First-principles data

Compound, Theory, Remark, Result, measured
copper germanium telluride (010) (Imm2)/BaAgP(10-12) (P63/mmc) junction, r²SCAN+rVV10, this method failed a lab check: work of separation, work of interfacial separation 1.08 J m-2, -
silicon(100) (Fd-3m) on a tin monoxide (001) (P4/nmm) substrate, r²SCAN+rVV10 with HSE06 band edges, -, valence band discontinuity ΔEv (positive if higher in Si) -0.30 eV; conduction band discontinuity ΔEc (positive if higher in Si) 0.57 eV, -
praseodymium dihydride (111) (Fm-3m) contact to silver thioarsenite (11-20) (R3c), r²SCAN+rVV10 with HSE06 band edges, this method failed a lab check: a barrier's change between two metals on one substrate; 4f levels left out, Ec − EF at the interface 0.79 eV; EF − Ev at the interface 0.98 eV, -
potassium triselenide (110) (Cmc21)/Cu2MgSiSe4(010) (Pmn21) junction, r²SCAN+rVV10, -, work of interfacial separation 0.40 J m-2; shortest nearest-neighbour distance across the interface 2.38 Å; interface dipole -1.04 eV, -
amorphous Sc1O1.09N0.27 on Si, r²SCAN with hybrid band edges, a learned potential made the glass; this method failed its lab check, conduction band discontinuity ΔEc (positive if higher in Sc1O1.09N0.27) 1.102 eV; valence band discontinuity ΔEv (positive if higher in Si) 2.039 eV, -
PtTeS/tungsten disulfide vdW heterojunction, r²SCAN+rVV10 with HSE06 band edges, this method failed a lab check: barrier for holes, valence band discontinuity ΔEv (positive if higher in WS2) 0.600 eV, -
calcium(111) (Fm-3m)/CaIr2P2(0001) (P3221) junction, r²SCAN+rVV10, this method failed a lab check: work of separation, work of interfacial separation 2.43 J m-2, -
P63/mmc GaSe(0001) on Pmn21 Cu2CdSiS4(010), r²SCAN+rVV10 with HSE06 band edges, -, valence band discontinuity ΔEv (positive if higher in GaSe) 0.41 eV; conduction band discontinuity ΔEc (positive if higher in GaSe) -0.15 eV, -
"amorphous alumina–crystalline OsV interface, with 7 interfacial O atoms per nm²", r²SCAN with HSE06 band edges, a learned potential made the glass; doubtful, EF − Ev at the interface 3.508 eV, -
Ccce AuSn4(001) on P-3m1 TiS2(0001), r²SCAN+rVV10, -, shortest nearest-neighbour distance across the interface 2.60 Å; interface dipole -1.65 eV, -
Fm-3m Fe3Si(110) on Pnma Sb2Se3(100), r²SCAN+rVV10, -, shortest nearest-neighbour distance across the interface 2.35 Å; interface dipole 0.27 eV, -
tungsten(110) (Pm-3n) contact to zinc telluride (110) (F-43m), r²SCAN+rVV10 with HSE06 band edges, this method failed a lab check: a barrier's change between two metals on one substrate, Ec − EF at the interface 1.06 eV; EF − Ev at the interface 0.97 eV, -
barium monosilicide/aluminum arsenide (110) Schottky junction, r²SCAN with HSE06 band edges, this method failed its lab check, Ec − EF at the interface 0.85 eV; EF − Ev at the interface 1.14 eV, -
Pm-3m HoMg(110) on P63mc AlN(11-20), r²SCAN+rVV10 with HSE06 band edges, this method failed a lab check: a barrier's change between two metals on one substrate; 4f levels left out, Ec − EF at the interface 2.32 eV; EF − Ev at the interface 3.32 eV, -
AuZn(100) (Pm-3m)/niobium triselenide (10-1) (P21/m) junction, r²SCAN+rVV10, -, work of interfacial separation 0.85 J m-2; shortest nearest-neighbour distance across the interface 2.41 Å; junction contact potential -0.24 eV, -
niobium monoxide (100) (Pm-3m)/neodymium oxychloride (001) (P4/nmm) junction, r²SCAN+rVV10, -, shortest nearest-neighbour distance across the interface 2.75 Å; interface dipole 0.42 eV, -
silver(100) (Fm-3m)/zinc telluride (100) (F-43m) junction, r²SCAN+rVV10, this method failed a lab check: work of separation, work of interfacial separation 0.91 J m-2, -
tungsten mononitride (0001) (P-6m2)/lutetium pyrosilicate (110) (C2/m) junction, r²SCAN+rVV10, this method failed a lab check: work of separation, work of interfacial separation 1.74 J m-2, -
titanium digermanide (001) (Fddd)/silica(01-11) (P3221) junction, r²SCAN+rVV10, -, shortest nearest-neighbour distance across the interface 1.85 Å; interface dipole -0.56 eV, -
amorphous SiO2/largely crystalline HfO2 with an oxide layer whose cations are 75% Dy and 25% Sm, r²SCAN with HSE06's opening, a learned potential made the glass; 4f levels left out, calculated slab band gap 5.000 eV, -
Cu(001) on MgF2(110) (rutile structure), r²SCAN+rVV10, this method failed a lab check: a work of adhesion's change between two substrates, work of separation (WoS) 0.58 J m-2; adhesion work (no more than twice the surface energy of the metal) 0.58 J m-2; Young's contact angle 136 degrees, -
Pd on AlGaN2(10-10), r2SCAN, -, γ_int 1.41 J m-2, -
"amorphous alumina–crystalline Hf3TaN4 interface, with 7 interfacial O atoms per nm²", r2SCAN, a learned potential made the glass, "Φm,vac (separated metal slab) 4.959 eV", -
zirconium nitride/diamond(100) Schottky junction, r²SCAN with HSE06 band edges, this method failed its lab check, Ec − EF at the interface 4.57 eV; EF − Ev at the interface 0.73 eV, -
"F-43m AlP(100) on I-42d ZnSnP2(100), fit 3", HSE06, not checked against measurements, valence band discontinuity ΔEv (positive if higher in AlP) -0.75 eV; conduction band discontinuity ΔEc (positive if higher in AlP) -0.21 eV, -
F-43m InP(110) on Fd-3m Ge(110), r²SCAN+rVV10 with HSE06 band edges, -, valence band discontinuity ΔEv (positive if higher in InP) -0.92 eV; conduction band discontinuity ΔEc (positive if higher in InP) -0.20 eV, "the interface of Ge with InP: valence band offset 0.64 eV (Ge's edge is the higher, photoemission), conduction band offset 0.04 eV (in size, (110) face, amorphous Ge overlayer, photoemission)"
Zr3GeO8(001) (I-42m) on a Bi12GeO20(100) (I23) substrate, r²SCAN+rVV10 with HSE06 band edges, -, valence band discontinuity ΔEv (positive if higher in Zr3GeO8) -0.86 eV, -
4H-SiC/amorphous Lu0.7Mg0.3O1.35 interface, r²SCAN with hybrid band edges, a learned potential made the glass; this method failed a lab check: barrier for electrons, conduction band discontinuity ΔEc (positive if higher in Lu0.7Mg0.3O1.35) -0.01 eV, -
HfRu on c-BN(110), r2SCAN, -, γ_int 3.22 J m-2, -
NaTa0.75Nb0.25O3/BiGa0.5Sc0.5O3 on NaTa0.75Nb0.25O3(001), a dielectric-dependent hybrid with spin–orbit coupling, -, valence band discontinuity ΔEv (positive if higher in NaTa0.75Nb0.25O3) -1.135 eV; calculated bandgap of NaTa0.75Nb0.25O3 4.138 eV; calculated bandgap of BiGa0.5Sc0.5O3 3.385 eV, -
Ti2AlC/gallium arsenide (100) Schottky junction, r²SCAN with HSE06 band edges, this method failed a lab check: a barrier's change between two contacts on one III–V crystal; this method failed a lab check: a barrier's change between two nitrides or other such compounds on Si or Ge, Ec − EF at the interface 0.42 eV; EF − Ev at the interface 0.80 eV, -
lanthanum scandate (100) (Pnma)/SRO(100) (Pnma) junction, r²SCAN+rVV10, this method missed its lab check, out-of-plane static εr of the film 27.8, -